DFT results

| compound | space group | system | functional | result |
|---|---|---|---|---|
| B4 ZnO | - | Ag incorporated on the Zn sublattice | HSE | no-phonon line energy for electron trapping by the defect in charge state 0 1.39 eV; relaxation energy for electron capture in charge state 0 0.77 eV; average phonon energy ⟨ħω⟩ for electron trapping at a defect of charge 0 61 meV; lower bound on the electron–phonon coupling strength (Huang–Rhys S) for electron capture at defect charge 0 12.6; configuration-coordinate crossing-point barrier for electron capture by the 0 charge state 0.13 eV; free-to-bound emission peak (radiative electron capture, initial q = 0) 0.63 eV |
| chalcopyrite-type ZnGeP2(101) surface | - | terminated by half a plane of P, with Zn, P and Ge beneath, from the bulk band edges | HSE | ionization energy 5.15 eV |
| CoMn(110) surface | Pm-3m, No. 221 | CoMn-terminated, with CoMn beneath | r²SCAN | surface energy 2.44 J m⁻² |
| Tm2Al3Si2 | C2/m | (001) surface, ending in Si over Tm | r²SCAN | work function Φ 3.86 eV |
| PtCu2Er2Ba3O10(11-1) surface | C2/m, No. 12 | O-terminated, with BaCu beneath | r²SCAN | shift of the outer O atoms toward the vacuum, relative to the slab midplane -0.05 Å |
| Rb2GeS3 | C2/m, No. 12 | S-on-Ge antisite | r2SCAN+rVV10 with HSE06 band edges | number of unpaired spins in charge state +2 0.00; number of unpaired spins in charge state +1 1; number of unpaired spins in charge state 0 0.00; number of unpaired spins in charge state -1 1; number of unpaired spins in charge state -2 0.00 |
| Ti2CrS6 | C2/m, No. 12 | - | r2SCAN+rVV10 | exfoliation energy (E_exf) 19.1 meV Å⁻²; E_exf per atom 62 meV atom⁻¹; exfoliation energy E_exf referenced to a more stable stacking sequence 21.8 meV Å⁻²; N(E_F) of the monolayer 0.18 per eV per atom; Φ_monolayer 6.56 eV |
| MgSeO4 | Cmcm, No. 63 | neutral Se vacancy, Se-rich conditions | r²SCAN | defect formation energy 6.44 eV |
| WAlO4 | Cmmm, No. 65 | Al vacancy hopping, ion charge: 3, path: the easiest | r2SCAN+U on a learned potential's paths | migration barrier E_m 2.01 eV |
| FeZnF4(100) surface | Cmmm, No. 65 | F-terminated, with ZnFeF2 beneath | r2SCAN+U | shift of the outer F atoms toward the vacuum, relative to the slab midplane -0.05 Å |
| GaBi25O39 | P1, No. 1 | Pb incorporated on the Bi sublattice, Wyckoff position 1a (0.25, 0.07, 0.58) | HSE | (1+/2+) double donor level above the valence band 0.57 eV; (1+/2+) double donor level below the conduction band 2.85 eV; (1-/1+) transition level above the valence band 0.69 eV; (1-/1+) transition level below the conduction band 2.74 eV |
| monoclinic HfO2 | - | complex of Ba incorporated on the Hf sublattice and Mg incorporated on the Hf sublattice | r²SCAN | lowest obtained energy ΔE_min at 4.54 Å defect spacing and charge -4, measured from the closest-pair configuration 0.20 eV |